Q: What does HSE06-D3(BJ)//r2SCAN+rVV10 with a ωB97M-V cluster correction give for the reaction Si3H8(g) → SiH(SiH3)2* + H* (dissociative adsorption) at the two atoms of one dimer (bare Si and bare Si) on Cl-terminated Si(001)-2×1 (except at the reaction site) (2.36 nm² cell) (remark: r2SCAN+rVV10 missed its lab check on barriers)?
A: The energy barrier relative to the adsorbed reactants is 0.39 eV, the E_TS relative to the separated reactants is -0.52 eV, the activation energy of the backward reaction is 2.13 eV and the overall E_a (max. rise from any state to a later state) is 0.39 eV.